First-principles data

Crystal, System, Method, Remark, Adsorption energy before reaction (negative if bound) [eV], Reaction energy (from the separated reactants to the separated products) [eV], "Reaction energy (from the separated reactants to the adsorbed products, before desorption) [eV]"
OH-terminated amorphous SiO2 (4.1 OH nm⁻²), "etch step (*O)SiF3 + CF4(g) → *OCF3 + SiF4(g) (CF4 breaking the last Si-O back bond; once the site has reacted with 2 HF), four-coordinate Si site, Si-F = 1.56/1.57/1.57 Å and Si-O = 1.60 Å in the initial state, 1.60 Å bond dissociates, 1.45 nm² periodic cell", HSE06-D3(BJ)//r2SCAN+rVV10 with a CCSD(T) cluster correction, "not checked against measurements; one patch of a glass that a learned potential made; one site of one small amorphous model; the surface is metastable, as it has a lower form", -0.19, 0.14, -0.11